compound; space group; system; theory; remark; result; lab value
orthorhombic ZnGeP2; Fdd2; -; sX-LDA; -; "photon energy at which the absorption coefficient reaches 10 μm⁻¹ 2.453 eV; reflectivity at 589 nm 34.88 %; refractive index at a wavelength of 589 nm 3.884; extinction coefficient k at 589 nm 0.053; refractive index at a wavelength of 193 nm 1.719; extinction coefficient k at 193 nm 2.748"; ZnGeP2 (chalcopyrite, I-42d): refractive index = 3.09
Sr4Au2O; P21/m; on the lattice of Ba4Au2O; DFT (PBEsol); -; density of states N(E) averaged over approximately E_F ± 0.4 eV 0.502 states/eV per atom; -
monoclinic BaSF; C2/m; -; DFT (PBEsol); -; ΔE_f -2.71 eV/atom; -
rhombohedral Cd3ZnS2Te2; R3m; +1% biaxial strain parallel to (0001); DFT (PBEsol); doubtful: the gap is so narrow that the bands may be crossed or inverted; theoretical minimum direct energy gap 0.103 eV; -
monoclinic CsTaAs2O8; C2/m; +1% biaxial strain parallel to (010); DFT (r2SCAN); doubtful; directionally averaged hole effective mass (harmonic mean) 4.198 m0; -
hexagonal Ir2Si; P-62m; -; DFT (LDA); -; density of states N(E) averaged over approximately E_F ± 0.2 eV 0.881 states/eV per atom; -
tetragonal SrAg6Si2; P4/mmm; -; SCAN; doubtful: it includes the strain energy of another functional's geometry; ΔE_f -0.16 eV/atom; -
orthorhombic Ca4PbBi2O2; Pmm2; -; HLE17; -; theoretical minimum direct energy gap 1.208 eV; -
tetragonal PdAgSn; P4/nmm; in the unit cell of PdNiSn; SOGGA; -; density of states N(E) averaged over approximately E_F ± 0.2 eV 0.383 states/eV per atom; -
In4Te2SeS; R3m; +1.5% biaxial strain in the (0001) plane; HSE06+D3; -; volume per atom 32.7 Å^3/atom; -
LiNi5; R32; -; DFT (PBEsol); -; volume per atom 10.4 Å^3/atom; -
tetragonal CrW2CN2; I4/mmm; -; DFT (PBEsol); -; ΔE_f -0.14 eV/atom; -